Mg3CdZn12S16 (I-43m), (321) surface by r²SCAN -> surface energy 0.81 J/m2